DFT results

crystal  symmetry  system  functional  lattice constant a [angstrom]  unit cell dimension b [angstrom]  lattice constant c [angstrom]  crystal density [g/cm^3]  ⟨dNN⟩ [angstrom]  average distance from the Ga site to its 4 nearest neighbors [angstrom]
Ba₄AgGaO₆  Cmcm, no. 63  at 20 GPa  r²SCAN  12.92  5.374  10.41  7.561  2.134  1.879